Computed values

Within DFT-PBEsol, Ag₃Cu₃Sn₂ in Pmm2 is found to have a mean density of states in a window of roughly ±0.2 eV centred on EF of 0.264 states/eV per atom.
Within DFT (LDA), Ga₂AlBSb₄ in R3m is found to have a mean density of states in a window of roughly ±0.2 eV centred on EF of 0.028 states/eV per atom.
Cr₂NbMoN₄ in P3m1 (+1% biaxial strain in the (0001) plane) was studied in vdW-DF-C09, where its mean density of states in a window of roughly ±0.2 eV centred on EF equals 0.494 states/eV per atom.
KPrH₂ in P3̄m1 (at 1.5 GPa) was studied in rev-vdW-DF2+U, where its mean density of states in a window of roughly ±0.2 eV centred on EF equals 0.248 states/eV per atom, its mean Fermi speed equals 3.035 10⁵ m/s, its spin polarization near EF equals 4.08 % and its largest single-site spin moment (m_max) equals 1.934 μB.
Within DFT-r2SCAN, PtPd₂NiGe₄ in Pm is found to have a mean density of states in a window of roughly ±0.2 eV centred on EF of 0.296 states/eV per atom.
Within DFT-PBEsol, ZrWTe₈ in P422 (+1.6% uniaxial strain along [110]) is found to have a mean density of states in a window of roughly ±0.2 eV centred on EF of 0.290 states/eV per atom, an E(ε) − E(0) of 1.559 meV atom⁻¹ and a uniaxial stress (+ tensile, − compressive) of 1.074 GPa.
Sr₂AgTlO₄ in P4/mmm was studied in MS2, where its mean density of states in a window of roughly ±0.2 eV centred on EF equals 0.043 states/eV per atom.
Within DFT-PBE, NiZn in R3̄m (on the lattice of CuZn) is found to have a mean density of states in a window of roughly ±0.2 eV centred on EF of 0.780 states/eV per atom and a largest single-site spin moment (m_max) of 0.000 μB.
Within LAK, W3Mo5 in C2 is found to have a mean density of states in a window of roughly ±0.2 eV centred on EF of 0.468 states/eV per atom.
Within DFT-PBEsol, rutile tungsten dioxide is found to have a mean density of states in a window of roughly ±0.2 eV centred on EF of 0.252 states/eV per atom.
TiMoS₂Se₂ in P3m1 was studied in PBE+D3(BJ) (remark: doubtful), where its mean density of states in a window of roughly ±0.2 eV centred on EF equals 0.216 states/eV per atom.
Within LAK, ordered SnSe₀.₅Te₁.₅ in P3m1 is found to have a mean density of states in a window of roughly ±0.2 eV centred on EF of 0.476 states/eV per atom.